Simulation summary

Within r2SCAN with HSE06 band edges, a vacant oxygen site (VO) in K2NiF4-type strontium orthotitanate (Wyck. 4e, frac. coords 0 0 0.16, defect's lowest-energy growth limit) (remark: further charges may be stable) is found to have a defect formation energy at mid-gap of -2.86 eV.